DFT results

transition-state theory on optB88-vdW//r2SCAN+rVV10 run on amorphous SiO₂ surface bearing 4.1 OH groups per nm², tricarbonyl(trimethylenemethane)ruthenium adsorbed on a full inhibitor layer of (dimethylamino)trimethylsilane (bound by SiMe3(NMe2) + H* → SiC3H9* + C2H7N; 2.8 per nm²), 1.45 nm² cell, gas at 10 Pa (remark: not checked against measurements; one patch of a glass that a learned potential made; the slab has a lower form; with estimated vibrations) finished: log10 of the equilibrium fractional coverage by the intact molecule at 250 °C, ignoring reactions = -7.5
transition-state theory on r2SCAN+rVV10 run on pristine TiN(100), bis(cyclopentadienyl)ruthenium adsorbed on a full inhibitor layer of acetic acid (bound by AcOH → C2H3O2* + ½ H2; 5.6 per nm²), less one molecule per cell,, 1.78 nm² cell, gas at 10 Pa (remark: not checked against measurements; with estimated vibrations) finished: log10 of the equilibrium fractional coverage by the intact molecule at 250 °C, ignoring reactions = -2.4
transition-state theory on HSE06-D3(BJ)//r2SCAN+rVV10 run on amorphous Al2O3 with 7.2 OH per nm², ethanol adsorbed, 1.11 nm² cell, gas at 10 Pa (remark: not checked against measurements; one patch of a glass that a learned potential made; the slab has a lower form) finished: log10 of the equilibrium fractional coverage by the intact molecule at 250 °C, ignoring reactions = -3.4
transition-state theory on r2SCAN+rVV10 run on bare Ru(0001), tricarbonyl(trimethylenemethane)ruthenium adsorbed on a full inhibitor layer of acetic acid (bound by AcOH → C2H3O2* + ½ H2; 7.6 per nm²), less one molecule per cell,, 1.57 nm² cell, gas at 10 Pa (remark: not checked against measurements; the inhibitors move aside, over an unknown barrier; with estimated vibrations) finished: log10 of the equilibrium fractional coverage by the intact molecule at 250 °C, ignoring reactions = -10.0